Calculated properties

When two WSSe layers sliding from AbA BcB to AbA CaC stacking, the top one Se-W-S and the bottom one S-W-Se from below (ε_biaxial = +4%, registry given bottom first, anions in caps) is calculated with DFT (LDA) (remark: not checked against measurements), the monolayer 2D elastic constant C11 is 108.0 N/m and the monolayer 2D elastic constant C12 is 21.8 N/m.